Relaxed structures from a DFT study of C on Ge's site at the 90° Shockley partial in Ge (Fd-3m)

They can include metastable forms and reference structures, such as a clean host or a free molecule. Learned potentials proposed many of the starting structures, and made any amorphous part.

The defect in the dipole's cell (CGe575), relaxed in r2SCAN:
576
Lattice="19.6666 -19.7399 -0.006 21.9507 19.7399 -0.0039 0 0 16.0607" pbc="T T T"
Ge 17.184 -13.561 0.047
Ge 24.105 -13.558 0.04
Ge 19.497 -12.736 0.036
Ge 26.371 -12.69 0.029
Ge 12.456 -10.289 0.032
Ge 14.795 -9.452 -0.002
Ge 33.163 -3.018 0.012
Ge 32.102 3.488 0.038
Ge 32.085 6.022 0.032
Ge 34.409 6.944 0.046
Ge 27.41 9.457 -0.003
Ge 29.752 10.286 0.031
Ge 22.702 12.749 0.038
Ge 15.804 12.763 -0.004
Ge 18.087 13.578 0.033
Ge 25.015 13.568 0.048
Ge 21.936 -16.855 0.101
Ge 17.284 -16.022 0.088
Ge 7.796 -6.948 0.056
Ge 10.129 -6.043 0.05
Ge 10.117 -3.52 0.073
Ge 5.268 -2.87 0.117
Ge 36.927 2.872 0.099
Ge 9.039 3.029 0.116
Ge 4.539 3.729 0.101
Ge 17.924 16.025 0.055
Ge 24.909 16.029 0.095
Ge 20.214 16.865 0.077
Ge 39.619 -0.411 0.188
Ge 2.583 0.424 0.203
Ge 4.938 -0.409 0.269
Ge 37.267 0.416 0.257
Ge 32.722 -0.655 0.514
Ge 9.485 0.65 0.55
Ge 30.357 -0.663 1.487
Ge 11.863 0.668 1.492
Ge 16.451 -0.412 1.764
Ge 23.414 -0.403 1.818
Ge 18.811 0.42 1.827
Ge 25.779 0.42 1.751
Ge 29.773 -10.226 1.938
Ge 32.084 -7.092 1.934
Ge 25.233 -6.987 1.94
Ge 20.672 -6.159 1.941
Ge 27.533 -6.184 1.918
Ge 20.793 -3.696 1.896
Ge 27.598 -3.745 1.877
Ge 13.734 -3.629 1.899
Ge 29.91 -3.039 1.878
Ge 16.14 -2.863 1.893
Ge 23.131 -2.856 1.881
Ge 19.097 2.876 1.89
Ge 26.081 2.87 1.884
Ge 12.307 3.051 1.863
Ge 28.485 3.628 1.885
Ge 21.432 3.714 1.899
Ge 14.62 3.758 1.877
Ge 28.547 6.115 1.95
Ge 14.676 6.198 1.92
Ge 21.538 6.176 1.942
Ge 16.968 7.023 1.934
Ge 10.119 7.1 1.938
Ge 12.43 10.235 1.944
Ge 15.996 -12.746 2.049
Ge 22.955 -12.731 2.04
Ge 15.974 -10.272 2.01
Ge 22.918 -10.274 1.994
Ge 18.304 -9.453 1.995
Ge 11.289 -9.427 2.041
Ge 25.209 -9.433 1.981
Ge 18.34 -6.987 1.952
Ge 11.304 -6.915 2.044
Ge 34.348 -6.231 2.034
Ge 13.665 -6.116 1.959
Ge 7.848 6.256 2.048
Ge 30.91 6.903 2.03
Ge 23.87 7 1.951
Ge 30.922 9.419 2.035
Ge 16.981 9.477 1.97
Ge 23.9 9.466 1.997
Ge 19.279 10.295 1.992
Ge 26.232 10.281 2.009
Ge 19.235 12.75 2.038
Ge 21.529 13.576 2.048
Ge 18.476 -16.85 2.105
Ge 20.768 -16.019 2.098
Ge 13.671 -13.59 2.064
Ge 20.662 -13.562 2.051
Ge 6.581 -6.148 2.07
Ge 34.285 -3.803 2.058
Ge 6.496 -3.672 2.113
Ge 36.508 -2.885 2.104
Ge 8.819 -2.77 2.122
Ge 33.384 2.768 2.1
Ge 5.686 2.895 2.12
Ge 35.701 3.674 2.095
Ge 7.908 3.824 2.112
Ge 26.204 12.755 2.051
Ge 21.395 16.032 2.085
Ge 23.697 16.857 2.101
Ge 1.465 -0.417 2.201
Ge 40.735 0.426 2.191
Ge 36.16 -0.435 2.288
Ge 6.047 0.443 2.301
Ge 8.428 -0.325 2.487
Ge 33.78 0.326 2.451
Ge 12.93 -0.31 3.574
Ge 29.284 0.318 3.566
Ge 26.887 -0.415 3.742
Ge 15.33 0.428 3.746
Ge 19.937 -0.414 3.838
Ge 22.292 0.429 3.835
Ge 28.628 -9.444 3.948
Ge 28.632 -7.026 3.931
Ge 30.946 -6.326 3.932
Ge 24.122 -6.144 3.944
Ge 30.955 -3.925 3.908
Ge 17.297 -3.696 3.906
Ge 24.232 -3.685 3.901
Ge 19.662 -2.87 3.904
Ge 26.549 -2.86 3.878
Ge 12.56 -2.761 3.897
Ge 29.652 2.768 3.889
Ge 15.67 2.875 3.876
Ge 22.569 2.884 3.9
Ge 17.983 3.715 3.899
Ge 24.93 3.706 3.9
Ge 11.257 3.933 3.897
Ge 18.08 6.182 3.943
Ge 11.26 6.335 3.934
Ge 13.575 7.039 3.933
Ge 26.37 -12.689 4.044
Ge 12.457 -10.284 4.049
Ge 19.466 -10.273 4.009
Ge 26.338 -10.255 3.994
Ge 14.797 -9.449 4.013
Ge 21.777 -9.444 3.997
Ge 14.829 -6.964 3.971
Ge 21.811 -6.983 3.955
Ge 17.185 -6.163 3.955
Ge 25.029 6.173 3.951
Ge 20.396 7.005 3.953
Ge 27.385 6.968 3.964
Ge 13.574 9.458 3.955
Ge 20.42 9.466 3.997
Ge 27.412 9.454 4.01
Ge 15.859 10.282 3.997
Ge 22.734 10.29 4.008
Ge 29.754 10.28 4.044
Ge 15.824 12.717 4.049
Ge 21.933 -16.857 4.115
Ge 17.289 -16.02 4.106
Ge 17.186 -13.559 4.063
Ge 24.103 -13.558 4.055
Ge 19.498 -12.735 4.052
Ge 7.797 -6.952 4.07
Ge 10.13 -6.045 4.065
Ge 10.118 -3.52 4.087
Ge 33.17 -3.018 4.128
Ge 5.252 -2.872 4.131
Ge 36.933 2.877 4.119
Ge 9.039 3.029 4.132
Ge 32.092 3.521 4.072
Ge 4.536 3.728 4.116
Ge 32.08 6.043 4.056
Ge 34.411 6.95 4.063
Ge 22.694 12.752 4.054
Ge 18.094 13.573 4.058
Ge 25.009 13.569 4.063
Ge 17.984 16.022 4.114
Ge 24.886 16.029 4.11
Ge 20.253 16.866 4.118
Ge 39.623 -0.412 4.206
Ge 2.579 0.421 4.217
Ge 4.933 -0.409 4.284
Ge 37.271 0.418 4.27
Ge 32.725 -0.639 4.538
Ge 9.486 0.65 4.565
Ge 30.355 -0.654 5.499
Ge 11.863 0.668 5.507
Ge 16.453 -0.412 5.778
Ge 23.409 -0.402 5.84
Ge 18.814 0.421 5.838
Ge 25.769 0.423 5.777
Ge 27.536 -6.18 5.935
Ge 20.797 -3.695 5.921
Ge 27.603 -3.74 5.896
Ge 13.734 -3.629 5.913
Ge 29.914 -3.033 5.889
Ge 16.14 -2.862 5.905
Ge 23.137 -2.855 5.914
Ge 19.098 2.876 5.899
Ge 26.079 2.873 5.903
Ge 12.307 3.05 5.879
Ge 28.482 3.636 5.906
Ge 21.433 3.713 5.911
Ge 14.62 3.758 5.893
Ge 14.676 6.198 5.935
Ge 15.975 -10.271 6.026
Ge 22.92 -10.273 6.01
Ge 29.774 -10.223 5.953
Ge 18.305 -9.452 6.012
Ge 25.211 -9.43 5.998
Ge 32.083 -7.085 5.955
Ge 18.342 -6.986 5.969
Ge 25.236 -6.984 5.957
Ge 20.674 -6.158 5.959
Ge 13.665 -6.115 5.974
Ge 28.546 6.121 5.968
Ge 21.539 6.176 5.954
Ge 16.969 7.023 5.963
Ge 23.871 6.999 5.963
Ge 10.119 7.102 5.953
Ge 16.981 9.476 6.014
Ge 23.901 9.466 6.008
Ge 12.429 10.24 5.961
Ge 19.279 10.295 6.015
Ge 26.233 10.28 6.021
Ge 18.478 -16.849 6.124
Ge 20.769 -16.018 6.115
Ge 13.673 -13.587 6.081
Ge 20.663 -13.561 6.067
Ge 15.998 -12.744 6.065
Ge 22.956 -12.729 6.056
Ge 11.289 -9.427 6.058
Ge 11.304 -6.915 6.06
Ge 34.35 -6.233 6.065
Ge 6.581 -6.149 6.082
Ge 6.496 -3.672 6.121
Ge 36.509 -2.885 6.135
Ge 8.819 -2.77 6.133
Ge 33.385 2.776 6.123
Ge 5.686 2.896 6.134
Ge 35.703 3.678 6.114
Ge 7.909 3.825 6.127
Ge 7.849 6.257 6.064
Ge 30.908 6.907 6.056
Ge 30.921 9.421 6.056
Ge 19.235 12.75 6.065
Ge 26.204 12.754 6.063
Ge 21.529 13.576 6.073
Ge 21.394 16.031 6.135
Ge 23.696 16.856 6.135
Ge 34.289 -3.806 6.169
Ge 1.465 -0.417 6.22
Ge 40.736 0.427 6.209
Ge 36.166 -0.433 6.302
Ge 6.047 0.443 6.314
Ge 8.428 -0.326 6.5
Ge 33.792 0.337 6.467
Ge 12.93 -0.312 7.589
Ge 29.285 0.322 7.58
Ge 26.893 -0.413 7.76
Ge 15.33 0.426 7.76
Ge 28.638 -7.019 7.948
Ge 30.959 -3.91 7.928
Ge 17.289 -3.696 7.921
Ge 24.26 -3.682 7.93
Ge 19.651 -2.868 7.918
Ge 26.593 -2.86 7.918
Ge 12.56 -2.762 7.911
Ge 19.934 -0.412 7.854
Ge 22.29 0.431 7.855
Ge 29.652 2.768 7.906
Ge 15.671 2.873 7.89
Ge 22.566 2.887 7.915
Ge 17.987 3.704 7.912
Ge 24.927 3.709 7.917
Ge 11.257 3.935 7.912
Ge 11.261 6.337 7.949
Ge 13.577 7.039 7.947
Ge 19.468 -10.272 8.025
Ge 26.342 -10.251 8.01
Ge 14.795 -9.451 8.029
Ge 21.78 -9.441 8.014
Ge 28.631 -9.439 7.963
Ge 14.827 -6.965 7.986
Ge 21.816 -6.98 7.972
Ge 30.95 -6.313 7.954
Ge 17.182 -6.164 7.97
Ge 24.13 -6.14 7.962
Ge 18.088 6.164 7.956
Ge 25.027 6.175 7.966
Ge 20.399 7 7.968
Ge 27.382 6.971 7.981
Ge 13.576 9.458 7.969
Ge 20.428 9.461 8.013
Ge 27.411 9.456 8.025
Ge 15.848 10.311 8.035
Ge 22.74 10.286 8.023
Ge 21.937 -16.854 8.13
Ge 17.287 -16.019 8.124
Ge 17.186 -13.558 8.079
Ge 24.106 -13.556 8.07
Ge 19.499 -12.734 8.069
Ge 26.373 -12.686 8.06
Ge 12.456 -10.287 8.065
Ge 7.796 -6.947 8.084
Ge 10.129 -6.043 8.079
Ge 10.116 -3.52 8.101
Ge 5.267 -2.87 8.144
Ge 36.931 2.875 8.138
Ge 9.039 3.03 8.147
Ge 32.096 3.497 8.107
Ge 4.54 3.731 8.131
Ge 32.081 6.03 8.081
Ge 34.408 6.946 8.08
Ge 29.751 10.287 8.06
Ge 22.702 12.749 8.07
Ge 15.802 12.762 8.106
Ge 18.085 13.576 8.083
Ge 25.016 13.568 8.078
Ge 24.909 16.029 8.124
Ge 33.169 -3.019 8.245
Ge 39.623 -0.41 8.225
Ge 2.583 0.424 8.232
Ge 17.922 16.021 8.175
Ge 20.212 16.864 8.162
Ge 4.937 -0.408 8.299
Ge 37.275 0.418 8.286
Ge 32.736 -0.629 8.537
Ge 9.486 0.651 8.579
Ge 30.373 -0.636 9.509
Ge 11.863 0.667 9.521
Ge 16.45 -0.413 9.793
Ge 25.778 0.424 9.797
Ge 20.786 -3.696 9.93
Ge 27.674 -3.728 9.945
Ge 13.731 -3.629 9.928
Ge 16.137 -2.863 9.921
Ge 23.122 -2.853 9.92
Ge 23.413 -0.401 9.857
Ge 18.811 0.419 9.855
Ge 19.098 2.873 9.917
Ge 26.076 2.874 9.918
Ge 12.307 3.048 9.893
Ge 28.479 3.634 9.922
Ge 21.432 3.713 9.928
Ge 14.62 3.755 9.907
Ge 14.677 6.194 9.949
Ge 15.969 -10.279 10.041
Ge 22.927 -10.267 10.026
Ge 29.778 -10.22 9.968
Ge 18.3 -9.456 10.026
Ge 25.22 -9.421 10.014
Ge 32.092 -7.094 9.968
Ge 18.337 -6.989 9.982
Ge 25.247 -6.975 9.975
Ge 20.669 -6.159 9.972
Ge 27.551 -6.166 9.953
Ge 13.664 -6.116 9.989
Ge 30.014 -3.019 9.962
Ge 28.544 6.12 9.985
Ge 21.54 6.175 9.971
Ge 16.975 7.005 9.969
Ge 23.871 6.999 9.98
Ge 10.12 7.105 9.969
Ge 16.994 9.452 10.013
Ge 23.903 9.465 10.025
Ge 12.433 10.234 9.974
Ge 19.285 10.29 10.026
Ge 26.234 10.28 10.038
Ge 18.483 -16.845 10.138
Ge 20.774 -16.014 10.129
Ge 13.662 -13.607 10.096
Ge 20.667 -13.557 10.082
Ge 15.989 -12.756 10.08
Ge 22.961 -12.724 10.072
Ge 11.288 -9.426 10.073
Ge 11.303 -6.914 10.075
Ge 34.317 -6.155 10.132
Ge 6.583 -6.147 10.098
Ge 6.501 -3.671 10.138
Ge 8.822 -2.769 10.149
Ge 5.688 2.897 10.15
Ge 35.69 3.65 10.136
Ge 7.91 3.827 10.143
Ge 7.851 6.259 10.078
Ge 30.904 6.915 10.067
Ge 30.919 9.427 10.069
Ge 19.243 12.746 10.078
Ge 26.207 12.754 10.079
Ge 21.537 13.574 10.085
Ge 21.427 16.03 10.133
Ge 23.719 16.86 10.139
Ge 36.422 -2.892 10.215
Ge 1.47 -0.415 10.233
Ge 40.741 0.432 10.224
Ge 33.373 2.713 10.174
Ge 36.182 -0.435 10.322
Ge 6.048 0.445 10.33
Ge 34.12 -3.696 10.447
Ge 8.429 -0.325 10.516
Ge 33.799 0.243 10.509
Ge 12.929 -0.311 11.604
Ge 29.317 0.317 11.603
Ge 26.907 -0.41 11.782
Ge 15.329 0.426 11.776
Ge 17.288 -3.697 11.936
Ge 24.236 -3.682 11.93
Ge 19.65 -2.87 11.933
Ge 26.557 -2.856 11.908
Ge 12.559 -2.762 11.928
Ge 19.932 -0.414 11.869
Ge 22.286 0.431 11.868
Ge 29.643 2.769 11.927
Ge 15.67 2.873 11.906
Ge 22.566 2.886 11.931
Ge 17.987 3.704 11.929
Ge 24.926 3.709 11.933
Ge 11.257 3.932 11.927
Ge 19.466 -10.273 12.039
Ge 26.363 -10.229 12.024
Ge 14.794 -9.452 12.044
Ge 21.777 -9.442 12.027
Ge 28.659 -9.403 11.977
Ge 14.826 -6.966 12.001
Ge 21.811 -6.981 11.984
Ge 28.679 -6.97 11.961
Ge 31.011 -6.261 11.963
Ge 17.181 -6.165 11.985
Ge 24.123 -6.141 11.973
Ge 31.245 -3.834 11.982
Ge 18.087 6.165 11.974
Ge 25.027 6.176 11.983
Ge 11.261 6.333 11.963
Ge 13.576 7.033 11.962
Ge 20.399 6.999 11.984
Ge 27.382 6.971 11.998
Ge 13.578 9.451 11.982
Ge 20.429 9.46 12.028
Ge 27.411 9.456 12.041
Ge 15.865 10.268 12.026
Ge 22.741 10.286 12.039
Ge 21.941 -16.849 12.146
Ge 17.294 -16.017 12.137
Ge 17.186 -13.558 12.093
Ge 24.115 -13.546 12.085
Ge 19.498 -12.734 12.082
Ge 26.383 -12.67 12.074
Ge 12.455 -10.288 12.079
Ge 7.796 -6.947 12.101
Ge 10.13 -6.043 12.095
Ge 10.117 -3.519 12.117
Ge 32.073 3.522 12.107
Ge 4.544 3.737 12.146
Ge 32.076 6.045 12.086
Ge 34.407 6.945 12.094
Ge 29.752 10.287 12.076
Ge 15.824 12.7 12.076
Ge 22.705 12.748 12.084
Ge 18.09 13.573 12.09
Ge 25.017 13.568 12.094
Ge 18.006 16.026 12.148
Ge 24.909 16.03 12.14
Ge 20.272 16.871 12.149
C 33.129 -3.057 12.18
Ge 5.268 -2.87 12.161
Ge 39.63 -0.409 12.238
Ge 2.585 0.427 12.248
Ge 36.941 2.875 12.152
Ge 9.039 3.028 12.162
Ge 4.938 -0.408 12.314
Ge 37.279 0.422 12.306
Ge 32.801 -1.002 12.504
Ge 9.486 0.65 12.595
Ge 30.403 -0.725 13.5
Ge 11.863 0.667 13.537
Ge 16.45 -0.413 13.809
Ge 25.77 0.425 13.806
Ge 27.627 -3.764 13.898
Ge 20.785 -3.697 13.945
Ge 34.128 -3.714 13.862
Ge 13.731 -3.63 13.944
Ge 29.953 -3.08 13.898
Ge 16.137 -2.863 13.937
Ge 23.122 -2.854 13.933
Ge 23.408 -0.401 13.869
Ge 18.81 0.419 13.871
Ge 19.098 2.873 13.934
Ge 26.075 2.874 13.935
Ge 12.307 3.049 13.909
Ge 28.478 3.635 13.943
Ge 21.432 3.713 13.944
Ge 14.62 3.755 13.923
Ge 22.921 -10.274 14.038
Ge 29.776 -10.223 13.982
Ge 18.299 -9.458 14.041
Ge 25.212 -9.433 14.025
Ge 32.089 -7.104 13.977
Ge 18.337 -6.99 13.998
Ge 25.233 -6.99 13.983
Ge 20.668 -6.16 13.987
Ge 27.535 -6.193 13.962
Ge 34.319 -6.173 14.03
Ge 13.663 -6.116 14.004
Ge 28.544 6.121 14.001
Ge 14.677 6.195 13.965
Ge 21.54 6.175 13.987
Ge 16.974 7.006 13.989
Ge 23.871 6.999 13.996
Ge 10.119 7.102 13.981
Ge 16.992 9.454 14.03
Ge 23.903 9.465 14.041
Ge 12.432 10.226 13.989
Ge 19.285 10.29 14.041
Ge 20.773 -16.016 14.145
Ge 13.659 -13.612 14.11
Ge 20.665 -13.56 14.096
Ge 15.987 -12.758 14.094
Ge 22.958 -12.729 14.086
Ge 15.968 -10.281 14.055
Ge 11.288 -9.426 14.088
Ge 11.303 -6.915 14.09
Ge 6.583 -6.147 14.115
Ge 36.423 -2.884 14.09
Ge 33.363 2.693 14.109
Ge 35.679 3.643 14.136
Ge 7.85 6.258 14.093
Ge 30.905 6.913 14.084
Ge 30.919 9.425 14.085
Ge 26.234 10.28 14.054
Ge 19.244 12.745 14.086
Ge 26.207 12.754 14.095
Ge 21.537 13.574 14.097
Ge 21.427 16.03 14.149
Ge 18.483 -16.846 14.153
Ge 6.501 -3.671 14.155
Ge 8.822 -2.77 14.166
Ge 1.47 -0.415 14.249
Ge 40.74 0.431 14.24
Ge 5.687 2.897 14.165
Ge 7.909 3.826 14.157
Ge 23.72 16.86 14.158
Ge 36.164 -0.433 14.33
Ge 6.048 0.444 14.346
Ge 33.755 0.215 14.433
Ge 8.429 -0.326 14.532
Ge 12.929 -0.311 15.62
Ge 29.319 0.295 15.591
Ge 26.908 -0.419 15.774
Ge 15.329 0.426 15.792
Ge 24.25 -3.685 15.935
Ge 19.651 -2.869 15.949
Ge 26.579 -2.866 15.903
Ge 12.56 -2.762 15.944
Ge 19.932 -0.413 15.885
Ge 22.286 0.431 15.883
Ge 29.659 2.751 15.929
Ge 15.67 2.873 15.922
Ge 22.565 2.887 15.947
Ge 17.986 3.704 15.946
Ge 24.926 3.709 15.949
Ge 11.257 3.934 15.942
Ge 26.339 -10.256 16.039
Ge 21.777 -9.444 16.041
Ge 28.629 -9.447 15.993
Ge 14.827 -6.966 16.016
Ge 21.812 -6.983 15.999
Ge 28.632 -7.029 15.977
Ge 30.947 -6.333 15.973
Ge 17.182 -6.164 16
Ge 24.125 -6.144 15.986
Ge 30.947 -3.934 15.959
Ge 17.289 -3.697 15.951
Ge 18.087 6.165 15.99
Ge 25.027 6.176 15.999
Ge 11.261 6.337 15.977
Ge 13.577 7.037 15.978
Ge 20.398 7 16
Ge 27.382 6.972 16.013
Ge 13.576 9.456 15.998
Ge 20.427 9.461 16.043
Ge 15.848 10.312 16.021
Ge 19.466 -10.274 16.053
Ge 22.739 10.287 16.054
